Within r2SCAN+rVV10, Mo(C6H6)2 on the bare ruthenium (0001) surface (molecular adsorption, coverage 0.99 nm⁻²) (remark: partly dissociated, with a bond stretched by over 18%; at best metastable, as a reacted form is lower in r2SCAN+rVV10) is found to have a shortest adsorbate–surface Mo–Ru distance of 2.42 Å, a shortest adsorbate–surface C–Ru distance of 2.14 Å, a shortest adsorbate–surface H–Ru distance of 1.95 Å, a largest change in Mo-C bond length on adsorption of 1.295 Å, a largest change in C-H bond length on adsorption of 0.059 Å and a largest change in C-C bond length on adsorption of 0.042 Å. Within r2SCAN+rVV10, Mo(NMe2)4 adsorbed on bare RuO2(110) (molecular adsorption, coverage 0.85 nm⁻²) (remark: the slab's magnetism is unchecked; the slab's magnetism is probably much exaggerated; at best metastable, as a reacted form is lower in r2SCAN+rVV10) is found to have a shortest adsorbate–surface Mo–Ru distance of 2.60 Å, a shortest adsorbate–surface H–Ru distance of 2.00 Å, a shortest adsorbate–surface Mo–O distance of 2.02 Å, a largest change in Mo-N bond length on adsorption of 0.125 Å, a largest change in C-H bond length on adsorption of 0.034 Å and a largest change in C-N bond length on adsorption of -0.029 Å.